When MoS3 (Pc) is calculated with r2SCAN+rVV10, the magnetic moment is 0.0 μ_B/atom.

We ran r2SCAN, harmonic on Zr3Ta14Mn13 (P4/mmm) and found that its lowest Γ-point optical phonon frequency (r2SCAN, negative if imaginary) is -60 cm-1, its highest optical phonon frequency at the Gamma point calculated with r2SCAN without LO/TO splitting is 314 cm-1, its lowest cell-doubling phonon frequency (r2SCAN, negative if imaginary) is -60 cm-1, its frequency of the most unstable phonon mode from r2SCAN (negative, or 0 if all modes are stable) is -64 cm-1 and its maximum phonon wavenumber at the r2SCAN level is 314 cm-1.

When Sc3VFe5 (R-3m) (u: 6.1, double counting: fixed, bands: pbesol, kelvin: 600) is calculated with PBEsol+DMFT at 600 K with U = 6.1 eV and a fixed double counting, the magnetic-ion contribution to the states at the poorer edge of the DMFT gap (0 if there is no gap or a wide band sets it) is 0.00 %.

When In2Ge (P63/mmc) is calculated with r2SCAN, the V/N is 25 Å³ per atom.

We ran r2SCAN+U on LiCoBr2F (P2_1/m) (remark: the magnetic order is undecided) and found that its magnetic moment is 0.3 μ_B/atom.

We ran r2SCAN+rVV10 on HoCCl6 (P-31m) and found that its calculated density is 2.85 g/cm^3 and its signed distance to the hull of all other phases (positive above) is 25 meV per atom.

We ran r2SCAN+rVV10 on Sn2GeO4 (P4_2/mbc) and found that its calculated density is 6.12 g/cm^3, its signed distance to the hull of all other phases (positive above) is 68 meV per atom and its cohesive energy of the solid is 4.80 eV atom⁻¹.

We ran r2SCAN on Ge2N (I-4) and found that its calculated density is 5.25 g/cm^3, its signed distance to the hull of all other phases (positive above) is 161 meV per atom, its cohesive energy of the solid is 4.12 eV atom⁻¹ and its total DOS at the Fermi energy is 0.00 per eV per atom.